Calculated properties

At the r²SCAN+rVV10 on rev-vdW-DF2 geometries level, an ordered monolayer of the sulfonic acid C12H26O3S (R-SO3H → RSO3* + ½ H2, R = dodecyl) on bare Cu(111) (5.21 molecules per nm², 2 per cell) (remark: this kind of calculation missed its lab check; such changes were mostly too negative) shows an overlayer-induced change in work function ΔW of -0.58 eV.